Simulation summary

formula & space group & system & method & remark & result \\
\hline
PtIrSi$_2$(100) surface & Pmn2$_1$ & 5.3 Å film & GGA-PBE & doubtful: it includes the strain energy of another functional's geometry & surface energy 1.9 J/m^2 \\
W$_2$SeTe$_3$ & P3m1 & arsenic incorporated on the tellurium sublattice (site 1 of 3), 8.33% As & GGA-PBE & doubtful: the moment doesn't fit the electron count, so bands are partly filled on this k-mesh & total spin magnetic moment of the cell 0.524 μ_B; maximum local spin moment 0.072 μ_B \\
Sb$_4$AsTe$_4$Br & Cm & - & MACE-MPA-0+D3(BJ) (machine-learned potential) & - & VRH shear modulus G 13.26 GPa; E$_{VRH}$ 35.09 GPa; Poisson's ratio ν$_H$ in the Hill approximation 0.324 \\
GaAlAs2 & Cm & (010) surface, 10.0 Å film & GGA-PBEsol & - & surface energy 0.7 J/m^2 \\
BiSbTe3 & C2/m & sheet, 1 layer & MACE-MPA-0+D3(BJ) (machine-learned potential) & - & cleaving energy 0.5 J/m^2 \\
manganosite (MnO) & - & (001) slab, 10.8 Å film & optB88-vdW & not the ground state & magnetic moment per atom 2.4 Bohr magnetons per atom \\
Ni$_2$Co$_2$WSi$_7$ & R3m & - & PET-OMat-S (machine-learned potential) & - & bulk modulus B$_0$ 158 GPa \\
half-Heusler FeTiSb(110) surface & - & 10.4 Å film & GGA-PBEsol & - & ⟨d$_{NN}$⟩ 2.444 Å; separation of the film's two opposite outermost atomic planes 8.324 Å; shortest interatomic distance d$_{min}$ 2.255 Å \\
Ti3S4 & P63/m & (0001) surface, 6.7 Å film & GGA-PBEsol & - & surface energy 1.1 J/m^2 \\
Ni$_3$Co$_2$Fe & P4mm & - & MACE-MPA-0 (machine-learned potential) & - & cell volume per atom 11 A^3/atom \\
GaInSe$_2$ & P6$_3$mc & 2D sheet, 4 layers & r²SCAN+rVV10 & - & calculated smallest direct gap 0.968 eV \\
SnHfO$_4$(100) surface & Cmmm & 10.1 Å film & rSCAN & - & EA 6.0 eV \\